{"formula": "Si2ON2 (disilicon dinitride oxide)", "sg": "Cmc21, #36", "case": "Gd_Si defect", "xc": "r²SCAN", "net atomic charge of Gd from Bader analysis, defect charge state +3 [e]": 2.12, "net atomic charge of Gd from Bader analysis, defect charge state -1 [e]": 2.04}
{"formula": "CuAu-ordered Ga0.5Al0.5As", "case": "Gd_Al defect, chemically ordered alloy", "xc": "r²SCAN", "net atomic charge of Gd from Bader analysis, defect charge state 0 [e]": 1.66}
{"formula": "zincblende Ge0.5Si0.5", "case": "Gd_Si defect", "xc": "r²SCAN", "net atomic charge of Gd from Bader analysis, defect charge state +1 [e]": 1.47, "net atomic charge of Gd from Bader analysis, defect charge state 0 [e]": 1.50, "net atomic charge of Gd from Bader analysis, defect charge state -1 [e]": 1.53}
{"formula": "rutile (titanium dioxide)", "case": "Gd_Ti defect", "xc": "r²SCAN", "net atomic charge of Gd from Bader analysis, defect charge state +1 [e]": 2.23, "net atomic charge of Gd from Bader analysis, defect charge state -1 [e]": 2.20}
{"formula": "ordered Ge0.25Si0.75", "sg": "P-4m2", "case": "Gd-for-Ge substitution, ordered alloy", "xc": "r²SCAN", "remark": "may be far off, from a poor partition", "net atomic charge of Gd from Bader analysis, defect charge state +1 [e]": 1.46, "net atomic charge of Gd from Bader analysis, defect charge state -1 [e]": 1.53}
{"formula": "α-quartz SiO2", "sg": "P3221", "case": "Gd on Si's site", "xc": "r²SCAN", "net atomic charge of Gd from Bader analysis, defect charge state +3 [e]": 2.28, "net atomic charge of Gd from Bader analysis, defect charge state +2 [e]": 2.28, "net atomic charge of Gd from Bader analysis, defect charge state +1 [e]": 2.24, "net atomic charge of Gd from Bader analysis, defect charge state -1 [e]": 2.20}
{"formula": "ordered Hf0.5Zr0.5O2", "sg": "P21, #4", "case": "Gd_Zr defect, chemically ordered alloy", "xc": "r²SCAN", "net atomic charge of Gd from Bader analysis, defect charge state +1 [e]": 2.20, "net atomic charge of Gd from Bader analysis, defect charge state -1 [e]": 2.20}
{"formula": "t-zirconia", "case": "Gd_Zr defect", "xc": "r²SCAN", "net atomic charge of Gd from Bader analysis, defect charge state -1 [e]": 2.21}
{"formula": "LiNbO3-type lithium tantalate", "case": "Gd_Li defect", "xc": "r²SCAN", "net atomic charge of Gd from Bader analysis, defect charge state +2 [e]": 2.18}